Simulation summary

When ordered Sn0.75Ge0.75Si1.5N4 in P1 (under biaxial strain of -1.5% in the (010) plane) is calculated with DFT-PBEsol, the conduction-band effective mass is 0.34 mₑ.